First-principles data

| Crystal | Symmetry | System | Theory | Remark | Result |
|---|---|---|---|---|---|
| HfTaMo2 | Fm-3m | - | PBEsol | - | DOS near E_F (about ±0.2 eV) 1.145 states/eV per atom; average Fermi velocity 5.431 10⁵ m/s; Hill shear modulus 56.35 GPa; Hill Young's modulus E_H 155.0 GPa; c11 306.0 GPa; c12 158.1 GPa |
| tetragonal AuIn₃Sb₄ | I4̄2m, tetragonal | same cell size and shape as In₃GaSb₄ | r2SCAN | - | DOS near E_F (about ±0.2 eV) 0.578 states/eV per atom |
| cubic ZnNiPtHf | F4̄3m, cubic | (111)-plane biaxial strain: -1% | PBEsol | - | DOS near E_F (about ±0.2 eV) 0.556 states/eV per atom; average Fermi velocity 5.095 10⁵ m/s; strain-induced change in total energy 2.289 meV atom⁻¹; mean biaxial stress (tension positive) -2.301 GPa |
| Pb2Fe2OS2F2 | I4/mmm | on the lattice of Ba2Fe2OS2F2 | r2SCAN | doubtful: the run may have ended in a false, metastable or unconverged electronic or spin state | DOS near E_F (about ±0.2 eV) 0.246 states/eV per atom; spin polarization around the Fermi energy -100 % |
| tetragonal ZnTiZr₂ | P4₂/mmc, tetragonal | same cell size and shape as Zr₂TiAu | MS-B86bl | - | DOS near E_F (about ±0.2 eV) 1.015 states/eV per atom |
| orthorhombic Ti₂Hf₂CN | Cmmm, orthorhombic | - | r2SCAN | - | DOS near E_F (about ±0.2 eV) 0.481 states/eV per atom; direction-averaged Drude plasma frequency 3.848 eV; bulk resistivity × MFP, directional mean 14.17 10⁻¹⁶ Ω m² |
| trigonal ZrTa₅C₃ | P3m1, trigonal | - | AM05 | - | DOS near E_F (about ±0.2 eV) 0.435 states/eV per atom |
| tetragonal NiPd₂RuGe₂ | P4̄m2, tetragonal | +0.5% uniaxial strain parallel to [001] | HSE06 | - | DOS near E_F (about ±0.2 eV) 0.467 states/eV per atom |